Relaxed structures from a DFT study of an O vacancy near the interface of HfO2/SiO2 on Si(001)

They can include metastable forms and reference structures, such as a clean host or a free molecule. Learned potentials proposed many of the starting structures, and made any amorphous part.

A periodic cell (H4Hf33O129Si122, charge +1, net moment 1 μB), relaxed in r2SCAN:
288
Lattice="10.8885 0 0 0 10.8885 0 1.0762 -0.3654 37.9438" pbc="T T T"
O 2.873 2.738 0.16
O 8.374 8.159 0.209
Si 9.543 9.287 0.249
Si 4.057 3.859 0.265
Si 2.045 7.032 0.341
Si 1.602 1.749 0.403
Si 4.132 9.394 0.385
Si 7.542 1.817 0.529
Si 7.263 7.004 0.474
Si 9.217 3.601 0.582
Si 0.294 8.14 1.544
Si 2.853 0.058 1.593
Si 5.708 2.79 1.641
Si 8.527 0.042 1.689
Si 3.064 5.465 1.718
Si 5.672 8.214 1.72
Si 8.347 5.402 1.789
Si 0.123 2.786 1.854
Si 4.301 1.385 2.953
Si 9.823 6.802 2.989
Si 1.568 9.539 2.986
Si 7.075 9.591 3.018
Si 6.957 4.119 3.142
Si 1.593 4.169 3.061
Si 4.38 6.821 3.106
Si 9.808 1.312 3.184
Si 5.664 0.038 4.37
Si 2.96 2.743 4.37
Si 8.375 2.722 4.439
Si 0.246 5.497 4.443
Si 2.95 8.201 4.383
Si 8.435 8.179 4.36
Si 0.284 -0.044 4.482
Si 5.673 5.479 4.524
Si 1.633 1.379 5.777
Si 7.008 1.374 5.773
Si 4.28 4.091 5.79
Si 9.762 4.101 5.771
Si 7.087 6.847 5.791
Si 1.602 6.856 5.775
Si 9.764 9.508 5.786
Si 4.321 9.555 5.753
Si 8.388 0.005 7.114
Si 0.241 2.734 7.134
Si 5.662 2.739 7.139
Si 2.939 5.478 7.136
Si 5.691 8.199 7.138
Si 2.979 0.025 7.157
Si 8.418 5.46 7.163
Si 0.233 8.168 7.162
Si 4.338 1.388 8.52
Si 9.741 1.368 8.475
Si 1.587 4.122 8.49
Si 7.024 4.092 8.496
Si 4.322 6.817 8.49
Si 9.769 6.817 8.534
Si 1.597 9.537 8.496
Si 7.053 9.554 8.502
Si 11.08 -0.016 9.837
Si 2.977 2.79 9.845
Si 5.716 0.032 9.874
Si 8.369 2.713 9.86
Si 11.12 5.449 9.89
Si 5.672 5.452 9.871
Si 2.974 8.186 9.863
Si 8.391 8.182 9.886
Si 1.585 1.385 11.079
Si 9.704 4.092 11.2
Si 1.606 6.827 11.22
Si 7.011 6.822 11.231
Si 4.376 9.541 11.201
Si 7.046 1.364 11.293
Si 4.339 4.11 11.28
Si 9.727 9.542 11.273
Si 2.987 0.09 12.421
Si 11.08 2.66 12.447
Si 2.982 5.52 12.617
Si 8.359 5.463 12.597
Si 5.699 8.188 12.647
Si 11.128 8.175 12.593
Si 8.346 -0.036 12.709
Si 5.697 2.733 12.674
Si 1.544 4.049 13.72
Si 1.687 9.607 13.755
Si 4.298 1.317 13.949
Si 9.802 1.326 13.934
Si 9.753 6.818 13.949
Si 7.029 4.123 14.047
Si 4.266 6.928 14.055
Si 7.017 9.488 14.17
Si 2.635 2.525 15.087
Si 10.958 5.185 15.1
Si 0.571 0.181 15.184
Si 8.744 2.962 15.215
Si 3.29 8.778 15.248
Si 5.856 5.77 15.334
Si 5.112 10.408 15.266
Si 8.257 7.849 15.482
O 1.579 1.391 15.612
O 9.864 4.079 15.683
O 7.073 6.768 15.765
H 0.866 5.809 16.177
O 3.053 3.347 16.417
O 8.193 2.176 16.531
O 11.208 10.238 16.571
H 5.396 -0.045 16.663
O 5.099 5.433 16.73
O 2.494 8.647 16.701
O 8.922 8.106 16.96
Si 1.289 9.358 17.561
O 6.481 3.574 17.843
Si 7.853 2.727 18.024
Si 2.588 3.388 17.974
O 10.032 5.914 17.978
O 1.065 3.984 18.086
Si 5.314 4.657 18.131
Si 9.789 7.501 18.212
O 11.229 8.241 18.238
O 9.221 3.479 18.505
O 2.681 1.897 18.562
O 3.83 4.214 18.643
Si 10.498 4.503 18.662
O 1.971 10.267 18.703
O 7.406 1.535 18.988
O 5.954 5.573 19.297
Si 2.073 0.771 19.538
O 8.995 7.734 19.629
O 0.571 1.294 19.888
O 6.662 10.081 19.976
O 10.716 4.767 20.226
Si 7.525 0.554 20.26
O 9.128 0.279 20.401
Si 6.381 5.195 20.82
O 2.939 0.592 20.879
Si 10.383 1.046 21.045
O 7.823 4.535 21.081
Si 9.187 7.998 21.227
Hf 5.99 8.814 21.315
O 5.274 4.162 21.44
O 6.375 6.671 21.511
O 10.361 8.963 21.565
O 7.087 1.205 21.661
O 3.244 5.761 21.658
Hf 9.707 4.475 21.84
O 10.019 2.428 21.888
O 4.139 8.238 21.876
O 9.31 6.591 22.083
O 1.542 7.706 22.134
O 7.85 8.584 22.052
O 2.838 3.148 22.167
Si 3.877 4.37 22.195
O 11.027 0.287 22.327
Si 3.003 7.19 22.361
O 5.384 10.287 22.576
Hf 3.139 1.044 22.8
O 11.28 4.825 23.146
Hf 0.68 9.237 23.113
Hf 7.571 6.651 23.34
O 2.568 9.961 23.283
Hf 6.567 0.858 23.547
O 4.896 1.975 23.58
O 1.571 1.821 23.733
O 6.461 5.021 23.825
Hf 10.416 1.546 23.947
O 3.826 4.605 23.852
O 8.848 4.871 23.948
O 8.392 1.996 24.008
O 3.333 7.209 24.036
O 5.867 7.626 24.037
Hf 4.426 9.198 24.117
Hf 1.829 3.836 24.175
O 11.446 7.827 24.643
Hf 10.41 6.037 24.744
O 10.604 10.608 24.724
O 8.709 7.454 24.802
O 6.2 10.155 24.899
O 3.702 0.355 25.036
Hf 7.489 3.616 25.02
Hf 5.025 5.932 24.984
O 10.971 3.08 25.251
O 1.362 5.483 25.469
O 6.565 1.682 25.552
Hf 4.526 2.22 25.718
O 2.693 3.016 25.901
O 5.571 4.023 25.927
Hf 2.143 7.321 25.993
O 3.694 8.782 26.01
O 6.669 6.289 26.339
O 3.744 6.02 26.506
O 8.584 9.762 26.53
O 9.769 6 26.618
Hf 6.806 -0.244 26.765
O 1.422 0.782 26.831
Hf 8.277 7.585 26.804
O 1.248 9.124 26.845
Hf 10.496 10.437 26.778
O 7.963 3.771 26.92
Hf 2.996 10.488 26.872
O 9.883 1.462 27.035
Hf 0.902 2.722 27.148
O 4.651 0.91 27.349
O 6.467 8.84 27.593
Hf 6.479 4.934 27.904
O 1.94 6.913 28.044
O 9.951 7.932 28.048
O 7.229 1.135 28.201
O 10.359 3.921 28.203
O 2.196 3.803 28.32
Hf 8.84 2.513 28.381
O 4.862 3.69 28.447
Hf 3.36 5.473 28.488
O 8.002 6.169 28.555
Hf 9.94 5.862 28.768
O 2.795 9.701 28.81
O 5.184 6.413 28.864
Hf 0.841 8.512 28.94
O 10.59 10.324 28.867
Hf 5.544 1.876 29.198
O 0.874 1.857 29.309
O 7.243 3.446 29.416
Hf 5.703 8.363 29.421
O 5.354 10.535 29.693
O 3.66 1.523 29.895
O 11.137 6.931 30.101
Hf 2.282 2.962 30.18
O 9.258 1.9 30.282
O 2.859 5.121 30.388
O 7.293 8.162 30.409
Hf 3.513 10.384 30.504
Hf 10.826 0.491 30.565
O 9.447 4.697 30.707
O 1.03 9.404 30.833
O 4.355 8.539 30.938
O 5.75 2.566 31.235
Hf 7.836 3.174 31.406
O 1.836 0.952 31.616
O 0.929 3.704 31.593
Si 10.455 4.524 31.931
O 9.324 7.926 32.005
Si 7.747 8.151 31.977
O 3.396 3.423 32.1
Hf 11.239 7.933 32.094
O 9.751 -0.047 32.188
O 7.128 4.864 32.153
O 2.364 7.172 32.249
Hf 2.302 5.158 32.391
O 7.674 1.526 32.526
Si 4.746 2.657 32.517
O 7.378 9.657 32.536
O 11.144 5.816 32.624
O 3.092 9.911 32.682
Si 8.299 0.085 32.904
O 4.18 1.172 32.889
Si 6.784 6.231 32.943
O 5.178 6.523 32.945
Si 2.663 0.551 32.98
Hf 3.914 8.042 32.992
O 9.695 3.579 33.053
O 5.378 3.36 33.84
O 11.305 8.736 33.925
O 1.873 0.814 34.331
O 2.577 5.256 34.343
O 7.363 6.024 34.462
O 8.263 0.081 34.55
Si 9.965 3.464 34.708
O 3.371 7.705 34.875
O 11.496 2.926 35.063
O 8.76 2.554 35.249
O 9.708 4.947 35.277
O 9.363 7.548 35.28
Si 1.933 1.99 35.447
O 3.465 2.563 35.362
Si 5.093 2.828 35.357
Si 2.489 6.456 35.425
Si 10.872 8.165 35.356
Si 7.797 1.269 35.529
O 6.185 1.602 35.502
Si 8.603 6.137 35.471
O 11.856 6.936 35.729
O 5.438 3.821 36.617
O 10.948 9.236 36.617
O 1.838 1.305 36.921
O 2.913 5.862 36.888
O 8.149 0.816 37.041
O 7.95 6.027 36.963
H 5.848 9.601 37.116
H 10.798 3.674 37.21
O 4.134 7.878 37.879

A periodic cell (H4Hf33O129Si122), relaxed in r2SCAN:
288
Lattice="10.8885 0 0 0 10.8885 0 1.0762 -0.3654 37.9438" pbc="T T T"
O 2.876 2.731 0.135
O 8.372 8.155 0.185
Si 4.057 3.856 0.277
Si 9.541 9.285 0.263
Si 1.605 1.747 0.413
Si 2.041 7.033 0.358
Si 4.126 9.39 0.396
Si 7.539 1.815 0.544
Si 7.26 7.006 0.485
Si 9.211 3.597 0.593
Si 0.289 8.14 1.544
Si 2.849 0.056 1.594
Si 5.705 2.788 1.641
Si 8.527 0.039 1.69
Si 3.064 5.463 1.716
Si 5.669 8.213 1.722
Si 8.342 5.404 1.789
Si 0.126 2.784 1.853
Si 4.298 1.383 2.96
Si 9.82 6.801 2.997
Si 1.566 9.536 2.993
Si 7.072 9.59 3.026
Si 6.955 4.118 3.146
Si 1.591 4.169 3.069
Si 4.379 6.818 3.112
Si 9.809 1.31 3.186
Si 5.661 0.036 4.369
Si 2.958 2.743 4.367
Si 8.374 2.72 4.433
Si 0.246 5.498 4.441
Si 2.949 8.198 4.379
Si 8.433 8.179 4.358
Si 0.283 -0.043 4.481
Si 5.673 5.479 4.524
Si 1.633 1.379 5.78
Si 7.006 1.374 5.774
Si 4.278 4.091 5.792
Si 9.76 4.1 5.772
Si 7.086 6.847 5.795
Si 1.6 6.857 5.778
Si 9.762 9.509 5.788
Si 4.318 9.552 5.756
Si 8.386 0.007 7.108
Si 0.24 2.734 7.128
Si 5.661 2.74 7.133
Si 2.937 5.479 7.131
Si 5.69 8.199 7.133
Si 2.978 0.025 7.153
Si 8.418 5.46 7.158
Si 0.232 8.169 7.158
Si 4.338 1.388 8.52
Si 9.741 1.368 8.474
Si 1.586 4.122 8.489
Si 7.023 4.092 8.495
Si 4.32 6.817 8.49
Si 9.769 6.817 8.534
Si 1.595 9.537 8.496
Si 7.053 9.556 8.502
Si 11.079 -0.015 9.83
Si 2.977 2.791 9.836
Si 5.715 0.032 9.867
Si 8.369 2.714 9.85
Si 11.12 5.449 9.883
Si 5.671 5.453 9.863
Si 2.973 8.186 9.856
Si 8.391 8.184 9.877
Si 1.583 1.387 11.076
Si 9.704 4.091 11.197
Si 1.605 6.826 11.219
Si 7.011 6.823 11.226
Si 4.374 9.544 11.199
Si 7.047 1.366 11.288
Si 4.338 4.111 11.275
Si 9.728 9.543 11.27
Si 2.987 0.092 12.408
Si 11.079 2.662 12.436
Si 2.983 5.519 12.609
Si 8.359 5.466 12.581
Si 5.698 8.188 12.634
Si 11.129 8.177 12.584
Si 8.348 -0.034 12.7
Si 5.696 2.733 12.663
Si 1.546 4.046 13.717
Si 1.687 9.612 13.752
Si 4.297 1.318 13.941
Si 9.802 1.33 13.932
Si 9.752 6.819 13.942
Si 7.03 4.126 14.036
Si 4.27 6.925 14.052
Si 7.018 9.488 14.162
Si 2.637 2.521 15.074
Si 10.955 5.185 15.084
Si 0.572 0.186 15.171
Si 8.744 2.97 15.197
Si 3.293 8.777 15.232
Si 5.862 5.77 15.318
Si 5.11 10.405 15.252
Si 8.254 7.851 15.467
O 1.583 1.391 15.62
O 9.862 4.085 15.69
O 7.073 6.769 15.775
H 0.859 5.81 16.167
O 3.059 3.341 16.413
O 8.188 2.19 16.522
O 11.208 10.247 16.57
H 5.387 -0.05 16.652
O 5.114 5.419 16.724
O 2.498 8.651 16.696
O 8.92 8.108 16.956
Si 1.291 9.362 17.544
O 6.474 3.557 17.884
Si 7.858 2.724 18.015
Si 2.591 3.389 17.962
O 10.034 5.919 17.987
O 1.066 3.982 18.086
Si 5.312 4.655 18.125
Si 9.791 7.509 18.198
O 11.23 8.249 18.236
O 9.22 3.481 18.511
O 2.684 1.904 18.57
O 3.826 4.22 18.642
Si 10.499 4.503 18.651
O 1.97 10.266 18.702
O 7.439 1.515 18.977
O 5.947 5.577 19.297
Si 2.071 0.769 19.528
O 9.002 7.742 19.628
O 0.568 1.291 19.889
O 6.665 10.079 19.981
O 10.719 4.759 20.222
Si 7.531 0.553 20.258
O 9.129 0.266 20.43
Si 6.379 5.193 20.813
O 2.933 0.592 20.879
Si 10.389 1.042 21.05
O 7.822 4.537 21.088
Si 9.191 7.996 21.223
Hf 5.994 8.808 21.31
O 5.275 4.161 21.443
O 6.373 6.667 21.513
O 10.359 8.962 21.581
O 7.081 1.212 21.654
O 3.246 5.762 21.662
Hf 9.711 4.474 21.83
O 10.023 2.425 21.895
O 4.141 8.238 21.884
O 9.314 6.589 22.082
O 1.543 7.705 22.142
O 7.851 8.577 22.052
O 2.836 3.149 22.17
Si 3.878 4.369 22.196
O 11.041 0.288 22.331
Si 3.005 7.19 22.366
O 5.391 10.282 22.575
Hf 3.136 1.044 22.794
O 11.28 4.823 23.149
Hf 0.683 9.238 23.119
Hf 7.574 6.645 23.335
O 2.573 9.961 23.287
Hf 6.568 0.858 23.54
O 4.895 1.971 23.577
O 1.576 1.821 23.739
O 6.462 5.018 23.828
Hf 10.419 1.547 23.949
O 3.828 4.604 23.854
O 8.395 1.993 24.009
O 8.849 4.87 23.953
O 3.336 7.208 24.041
O 5.87 7.622 24.041
Hf 4.432 9.197 24.117
Hf 1.831 3.836 24.177
O 11.447 7.828 24.649
Hf 10.411 6.036 24.744
O 10.606 10.609 24.727
O 8.708 7.452 24.802
O 6.206 10.155 24.897
O 3.707 0.352 25.041
Hf 7.491 3.614 25.022
Hf 5.028 5.931 24.987
O 10.974 3.079 25.255
O 6.566 1.682 25.549
O 1.363 5.483 25.47
Hf 4.527 2.217 25.716
O 2.697 3.016 25.904
O 5.574 4.021 25.93
Hf 2.147 7.32 25.996
O 3.697 8.781 26.013
O 6.67 6.29 26.343
O 3.746 6.018 26.508
O 8.588 9.761 26.532
O 9.772 6.001 26.619
Hf 6.81 -0.242 26.764
O 1.426 0.781 26.832
Hf 8.281 7.583 26.805
O 1.253 9.125 26.849
Hf 10.5 10.436 26.783
O 7.966 3.771 26.921
Hf 3.001 10.486 26.877
O 9.886 1.461 27.039
Hf 0.907 2.721 27.154
O 4.656 0.911 27.35
O 6.466 8.846 27.595
Hf 6.482 4.934 27.908
O 1.949 6.917 28.047
O 9.955 7.934 28.049
O 7.233 1.138 28.201
O 10.362 3.923 28.203
O 2.198 3.805 28.322
Hf 8.844 2.513 28.385
O 4.866 3.695 28.453
Hf 3.366 5.473 28.495
O 8.006 6.171 28.556
Hf 9.944 5.863 28.773
O 2.8 9.705 28.815
O 5.188 6.417 28.865
Hf 0.844 8.511 28.946
O 10.593 10.324 28.871
Hf 5.548 1.877 29.205
O 0.877 1.858 29.308
O 7.248 3.447 29.418
Hf 5.702 8.368 29.424
O 5.359 10.545 29.7
O 3.661 1.529 29.891
O 11.145 6.927 30.097
Hf 2.284 2.966 30.185
O 9.264 1.903 30.283
O 2.863 5.12 30.391
O 7.29 8.161 30.41
Hf 3.518 10.391 30.512
Hf 10.83 0.492 30.57
O 9.451 4.702 30.705
O 1.03 9.404 30.836
O 4.356 8.546 30.938
O 5.749 2.573 31.236
Hf 7.839 3.178 31.413
O 1.839 0.953 31.613
O 0.929 3.705 31.595
Si 10.455 4.526 31.934
O 9.331 7.929 31.983
Si 7.754 8.149 31.977
O 3.396 3.423 32.102
O 7.127 4.869 32.148
Hf 11.244 7.937 32.109
O 9.753 -0.042 32.188
O 2.368 7.172 32.247
Hf 2.303 5.16 32.402
O 7.672 1.521 32.513
Si 4.747 2.659 32.523
O 7.385 9.655 32.534
O 11.146 5.818 32.624
O 3.088 9.912 32.683
Si 8.3 0.087 32.908
O 4.182 1.167 32.875
Si 6.79 6.233 32.948
O 5.185 6.533 32.941
Si 2.662 0.553 32.983
O 9.689 3.582 33.049
Hf 3.913 8.044 33.003
O 5.38 3.359 33.843
O 11.297 8.743 33.926
O 1.87 0.817 34.329
O 2.585 5.264 34.344
O 8.261 0.086 34.549
O 7.364 6.022 34.462
Si 9.963 3.465 34.713
O 3.367 7.707 34.874
O 11.496 2.927 35.051
O 8.754 2.555 35.236
O 3.462 2.565 35.344
O 9.706 4.951 35.27
O 9.358 7.549 35.264
Si 5.092 2.83 35.368
Si 2.487 6.458 35.438
Si 10.865 8.17 35.365
Si 7.795 1.27 35.54
O 6.182 1.599 35.495
Si 1.932 1.99 35.454
Si 8.601 6.139 35.481
O 11.849 6.934 35.709
O 5.438 3.822 36.618
O 10.948 9.235 36.62
O 1.84 1.304 36.92
O 2.905 5.867 36.894
O 8.154 0.82 37.042
O 7.947 6.028 36.964
H 5.843 9.597 37.125
H 10.778 3.657 37.21
O 4.131 7.875 37.871

A periodic cell (H4Hf33O129Si122), relaxed in r2SCAN:
288
Lattice="10.8885 0 0 0 10.8885 0 1.0762 -0.3654 37.9438" pbc="T T T"
O 2.87 2.722 0.131
O 8.356 8.136 0.186
Si 4.049 3.849 0.275
Si 2.041 7.033 0.347
Si 9.52 9.269 0.26
Si 1.606 1.727 0.409
Si 4.127 9.387 0.399
Si 7.536 1.794 0.546
Si 7.243 6.985 0.472
Si 9.209 3.577 0.588
Si 0.281 8.129 1.532
Si 2.849 0.047 1.599
Si 5.699 2.776 1.634
Si 8.518 0.022 1.696
Si 3.055 5.458 1.71
Si 5.663 8.196 1.72
Si 0.123 2.765 1.846
Si 8.336 5.387 1.776
Si 4.295 1.375 2.961
Si 9.812 6.788 2.987
Si 1.559 9.523 2.987
Si 7.062 9.574 3.027
Si 6.952 4.104 3.139
Si 1.584 4.157 3.062
Si 4.372 6.805 3.111
Si 9.806 1.296 3.185
Si 5.655 0.025 4.369
Si 2.952 2.735 4.364
Si 8.37 2.707 4.429
Si 0.238 5.486 4.434
Si 2.941 8.186 4.376
Si 8.428 8.165 4.354
Si 5.67 5.465 4.519
Si 0.279 10.831 4.479
Si 1.628 1.368 5.776
Si 7.002 1.363 5.771
Si 4.273 4.08 5.79
Si 9.754 4.089 5.768
Si 1.592 6.844 5.774
Si 7.081 6.835 5.792
Si 4.31 9.541 5.753
Si 9.756 9.496 5.785
Si 8.381 -0.005 7.105
Si 0.234 2.724 7.124
Si 5.656 2.729 7.13
Si 2.931 5.469 7.127
Si 5.684 8.188 7.129
Si 2.972 0.015 7.151
Si 8.412 5.448 7.155
Si 0.226 8.158 7.155
Si 4.332 1.379 8.517
Si 9.735 1.358 8.471
Si 1.58 4.112 8.486
Si 7.017 4.082 8.492
Si 4.314 6.808 8.487
Si 9.763 6.806 8.531
Si 1.589 9.527 8.493
Si 7.046 9.545 8.498
Si 11.074 -0.024 9.827
Si 8.363 2.705 9.848
Si 2.971 2.782 9.834
Si 5.71 0.023 9.864
Si 5.665 5.444 9.859
Si 11.114 5.44 9.88
Si 2.967 8.178 9.853
Si 8.385 8.175 9.875
Si 1.577 1.379 11.074
Si 9.698 4.083 11.194
Si 1.599 6.818 11.216
Si 7.005 6.814 11.223
Si 4.368 9.536 11.196
Si 7.041 1.357 11.286
Si 4.332 4.103 11.273
Si 9.722 9.534 11.268
Si 2.981 0.085 12.406
Si 11.073 2.654 12.434
Si 2.977 5.512 12.607
Si 8.353 5.459 12.579
Si 5.692 8.181 12.632
Si 11.124 8.17 12.582
Si 8.342 -0.041 12.697
Si 5.691 2.726 12.66
Si 1.539 4.039 13.715
Si 1.68 9.605 13.751
Si 4.291 1.312 13.94
Si 9.796 1.324 13.931
Si 9.745 6.813 13.94
Si 7.024 4.119 14.035
Si 4.263 6.92 14.05
Si 7.012 9.481 14.159
Si 2.631 2.516 15.073
Si 10.949 5.179 15.082
Si 0.566 0.181 15.169
Si 8.738 2.965 15.197
Si 3.287 8.772 15.231
Si 5.105 10.399 15.249
Si 5.857 5.765 15.315
Si 8.248 7.846 15.465
O 1.578 1.386 15.618
O 9.856 4.079 15.689
O 7.068 6.762 15.774
H 0.853 5.805 16.164
O 3.051 3.336 16.413
O 8.182 2.187 16.524
O 11.202 10.244 16.569
H 5.382 -0.058 16.65
O 5.107 5.414 16.721
O 2.495 8.652 16.698
O 8.914 8.107 16.954
Si 1.286 9.361 17.544
O 6.467 3.555 17.885
Si 7.851 2.724 18.015
Si 2.583 3.389 17.961
O 10.024 5.92 17.989
O 1.059 3.984 18.085
Si 5.305 4.654 18.124
Si 9.785 7.511 18.198
O 11.226 8.247 18.235
O 9.213 3.481 18.511
O 2.671 1.905 18.573
O 3.819 4.219 18.64
Si 10.492 4.504 18.65
O 1.961 10.266 18.704
O 7.433 1.516 18.98
O 5.94 5.578 19.294
Si 2.059 0.77 19.53
O 8.999 7.751 19.628
O 11.443 1.289 19.891
O 6.65 10.085 19.99
O 10.713 4.76 20.222
Si 7.518 0.558 20.264
O 9.115 0.269 20.444
Si 6.37 5.199 20.811
O 2.92 0.598 20.882
Si 10.378 1.047 21.056
O 7.814 4.543 21.089
Si 9.184 8.005 21.224
Hf 5.98 8.815 21.32
O 5.264 4.168 21.44
O 6.363 6.674 21.51
O 10.349 8.97 21.591
O 7.063 1.222 21.657
O 3.233 5.773 21.666
Hf 9.704 4.48 21.829
O 10.016 2.432 21.899
O 4.126 8.247 21.881
O 9.307 6.594 22.078
O 7.841 8.582 22.052
O 2.83 3.157 22.172
Si 3.868 4.379 22.195
O 1.529 7.711 22.156
O 11.033 0.297 22.339
Si 2.994 7.2 22.372
O 5.373 10.293 22.584
Hf 3.13 1.05 22.795
Hf 0.674 9.249 23.129
O 11.274 4.828 23.15
Hf 7.565 6.65 23.331
O 2.566 9.97 23.294
Hf 6.559 0.865 23.544
O 4.884 1.975 23.591
O 1.571 1.829 23.742
O 6.45 5.025 23.818
O 3.819 4.616 23.853
Hf 10.416 1.555 23.957
O 8.389 1.998 24.01
O 8.841 4.88 23.951
O 3.327 7.223 24.048
O 5.861 7.634 24.034
Hf 4.418 9.21 24.131
Hf 1.827 3.843 24.18
Hf 10.409 6.047 24.736
O 11.443 7.842 24.663
O 10.61 10.62 24.737
O 8.712 7.468 24.785
O 6.199 10.162 24.9
Hf 7.485 3.623 25.014
Hf 5.02 5.941 24.98
O 3.695 0.354 25.062
O 10.975 3.087 25.262
O 1.359 5.494 25.472
O 6.561 1.686 25.554
Hf 4.521 2.214 25.73
O 2.695 3.026 25.907
O 5.569 4.029 25.927
Hf 2.134 7.331 26.013
O 3.692 8.787 26.033
O 6.677 6.289 26.314
O 3.74 6.035 26.509
O 8.584 9.786 26.527
O 9.768 6.01 26.61
Hf 6.798 -0.23 26.764
O 1.431 0.792 26.843
Hf 8.275 7.6 26.78
Hf 10.5 10.444 26.795
O 7.975 3.773 26.907
O 1.252 9.132 26.871
Hf 2.993 10.487 26.907
O 9.902 1.474 27.051
Hf 0.908 2.731 27.16
O 4.668 0.898 27.357
O 6.479 8.823 27.553
Hf 6.48 4.923 27.878
O 9.946 7.95 28.033
O 1.927 6.919 28.075
O 7.241 1.147 28.199
O 10.364 3.933 28.218
O 2.211 3.809 28.324
Hf 8.849 2.511 28.4
O 4.871 3.667 28.433
Hf 3.355 5.486 28.492
O 7.987 6.191 28.538
Hf 9.919 5.872 28.755
O 5.203 6.389 28.841
O 2.735 9.736 28.867
O 10.592 10.342 28.88
Hf 11.695 8.522 28.981
Hf 5.568 1.893 29.203
O 0.912 1.868 29.335
O 7.254 3.487 29.403
Hf 5.767 8.321 29.385
O 5.391 10.48 29.656
O 3.701 1.506 29.895
O 11.053 6.937 30.123
Hf 2.333 2.968 30.189
O 9.264 1.904 30.274
O 2.902 5.112 30.389
O 7.377 8.208 30.376
Hf 3.593 10.358 30.513
Hf 10.866 0.515 30.585
O 9.446 4.709 30.743
O 4.376 8.448 30.854
O 0.893 9.365 30.892
O 5.776 2.55 31.234
Hf 7.825 3.323 31.412
O 1.922 0.843 31.611
O 0.96 3.702 31.581
Si 10.491 4.513 31.944
Si 7.686 8.449 31.946
O 3.419 3.395 32.101
O 6.985 4.978 32.099
Hf 11.143 7.895 32.147
O 9.161 7.913 32.226
O 9.865 0.149 32.288
O 2.434 7.183 32.289
O 7.448 10.013 32.264
Hf 2.357 5.178 32.415
Si 4.767 2.626 32.52
O 7.761 1.757 32.618
O 11.179 5.817 32.618
O 3.234 9.823 32.686
O 6.449 7.674 32.763
Si 8.379 0.302 32.902
O 4.231 1.127 32.878
Hf 4.131 7.953 32.936
Si 2.734 0.455 32.992
O 9.721 3.611 33.075
Si 6.252 5.97 33.18
O 5.398 3.326 33.848
O 11.253 8.76 33.922
O 1.926 0.741 34.326
O 2.557 5.2 34.366
O 8.236 0.099 34.523
O 7.32 5.902 34.454
Si 9.983 3.445 34.73
O 3.559 7.587 34.792
O 11.51 2.865 35.041
O 3.471 2.526 35.336
O 8.779 2.533 35.268
O 9.711 4.923 35.304
O 9.367 7.48 35.261
Si 1.947 1.932 35.44
Si 5.093 2.806 35.377
Si 2.554 6.442 35.405
Si 10.853 8.157 35.358
O 6.188 1.588 35.525
Si 8.563 6.087 35.461
Si 7.8 1.262 35.554
O 1.056 7.003 35.665
O 5.426 3.817 36.614
O 10.908 9.219 36.615
O 1.854 1.259 36.912
O 2.935 5.869 36.879
O 8.159 0.782 37.047
O 7.915 6.015 36.954
H 5.849 9.597 37.132
H 10.786 3.629 37.207
O 4.121 7.886 37.865
